FeB (Cmcm), Zn substituting for Fe, 1 in 12 / DFT (LDA) / density of states within about 0.4 eV of the Fermi energy: 0.776 states/eV per atom / spin polarization ratio near the Fermi energy: -35.66 % / net spin magnetization integrated over the cell: 7.852 μ_B / maximum local spin moment: 0.934 μ_B
Co2Ga3 (P-3m1), Hg substituting for Ga (11-fold site), x_Hg = 5.56% / vdW-DF2 / density of states within about 0.4 eV of the Fermi energy: 0.806 states/eV per atom
BIn2NP2 (P3m1), neutral O interstitial, simulation box of 24 atoms / DFT-PBEsol / density of states within about 0.4 eV of the Fermi energy: 0.096 states/eV per atom
N6TiZr5 (P-3m1) / r²SCAN+rVV10 / density of states within about 0.4 eV of the Fermi energy: 0.337 states/eV per atom
BiSbAs2 (R3m), Sn substituting for Sb, 1 in 7 / DFT (LDA) / density of states within about 0.4 eV of the Fermi energy: 0.202 states/eV per atom
C3Hf4N3Nb2 (P2/m), neutral native C interstitial, simulation box of 24 atoms / r²SCAN+D3(BJ) / density of states within about 0.4 eV of the Fermi energy: 0.267 states/eV per atom
CoMnNi3Pd3 (P4mm) / AM05 / density of states within about 0.4 eV of the Fermi energy: 1.218 states/eV per atom / spin polarization ratio near the Fermi energy: -50.76 % / maximum local spin moment: 3.496 μ_B
SnV7 (I4/mmm) / BLYP / density of states within about 0.4 eV of the Fermi energy: 1.258 states/eV per atom
C2GeSi2Sn (P6_3mc) / r²SCAN+SOC / density of states within about 0.4 eV of the Fermi energy: 0.122 states/eV per atom
TaPt3S4Se4 (P3m1) / HSE06+D3(BJ) / density of states within about 0.4 eV of the Fermi energy: 0.159 states/eV per atom
Ga3PdRh2Sc3 (P31m) / rev-vdW-DF2 / density of states within about 0.4 eV of the Fermi energy: 0.677 states/eV per atom
VCo3 (Pm-3m), As substituting for Co, 1 in 24 / DFT-HSE06 / density of states within about 0.4 eV of the Fermi energy: 0.393 states/eV per atom
AuFe2Pd5 (Pbam), neutral antisite Au on the Pd sublattice (site 3 of 3), simulation box of 32 atoms / DFT-PBEsol / density of states within about 0.4 eV of the Fermi energy: 1.022 states/eV per atom / spin polarization ratio near the Fermi energy: -63.91 % / net spin magnetization integrated over the cell: 32.49 μ_B / maximum local spin moment: 3.305 μ_B
Al7GaLa2 (P-4m2), Tl substituting for Al (site 3 of 5), x_Tl = 14.3% / DFT-PBEsol / density of states within about 0.4 eV of the Fermi energy: 0.525 states/eV per atom
CaIr4Zn8 (I4/mmm), Au substituting for Ir, x_Au = 25% / DFT-r2SCAN / density of states within about 0.4 eV of the Fermi energy: 0.348 states/eV per atom
Mo3Se7TeTi (P1), Bi substituting for Se (site 3 of 7), 1 out of 14 / HSEsol+SOC / density of states within about 0.4 eV of the Fermi energy: 0.311 states/eV per atom
Mo10W (C2/m) / DFT-r2SCAN / density of states within about 0.4 eV of the Fermi energy: 0.589 states/eV per atom
Ba3O9Sc2Ta (P-3m1), neutral Sc monovacancy, simulation box of 30 atoms / DFT-r2SCAN / density of states within about 0.4 eV of the Fermi energy: 0.868 states/eV per atom
Al5CuTa2 (P4/mmm), Zn substituting for Cu, 1 out of 4 / DFT-r2SCAN / density of states within about 0.4 eV of the Fermi energy: 0.440 states/eV per atom
Mo3Te8Ti (P-6m2), neutral native Ti interstitial, simulation box of 36 atoms / mBEEF / density of states within about 0.4 eV of the Fermi energy: 0.249 states/eV per atom
ErPd2In (Fm-3m) / vdW-DF2 / density of states within about 0.4 eV of the Fermi energy: 1.464 states/eV per atom / spin polarization ratio near the Fermi energy: -66.09 % / maximum local spin moment: 2.599 μ_B
ScCu5 (P6/mmm), Ag substituting for Cu (6-fold site), 1 in 30 / HISS / density of states within about 0.4 eV of the Fermi energy: 0.370 states/eV per atom
Al3NbRu6Ti2 (C2/m), neutral antisite Al on the Ti sublattice, simulation box of 24 atoms / r²SCAN+rVV10 / density of states within about 0.4 eV of the Fermi energy: 0.620 states/eV per atom
Cu2Pt9Ta (P4/mmm), neutral Cu monovacancy, simulation box of 24 atoms / DFT-r2SCAN / density of states within about 0.4 eV of the Fermi energy: 0.826 states/eV per atom
Co6FeHf2 (C2/m) / DFT-r2SCAN / density of states within about 0.4 eV of the Fermi energy: 0.934 states/eV per atom / spin polarization ratio near the Fermi energy: -54.53 % / maximum local spin moment: 2.561 μ_B
Hf4N5 (I4/m) / DFT-PBEsol / density of states within about 0.4 eV of the Fermi energy: 0.178 states/eV per atom
Ba2CuN2 (I4/mmm), K substituting for Ba, 1 out of 10 / DFT-PBEsol / density of states within about 0.4 eV of the Fermi energy: 0.578 states/eV per atom
Sr3InO (Pm-3m), Cd substituting for In, 1 in 8 / BEEF-vdW / density of states within about 0.4 eV of the Fermi energy: 0.645 states/eV per atom
FePd5Cu6 (Immm) / DFT-PBEsol / density of states within about 0.4 eV of the Fermi energy: 0.698 states/eV per atom / spin polarization ratio near the Fermi energy: -37.84 % / G_VRH: 52.50 GPa / Hill Young's modulus EH: 143.7 GPa / maximum local spin moment: 3.168 μ_B / Voigt-Reuss-Hill Poisson ratio ν_VRH: 0.369
As3B2In2Sb (Cm) / WC / density of states within about 0.4 eV of the Fermi energy: 0.163 states/eV per atom
mitrofanovite Pt3Te4 / v2-sregTM / density of states within about 0.4 eV of the Fermi energy: 0.335 states/eV per atom
Ga3GeSr2Zn4 (C222), neutral Ga monovacancy (4-fold site), simulation box of 30 atoms / r²SCAN+SOC / density of states within about 0.4 eV of the Fermi energy: 0.331 states/eV per atom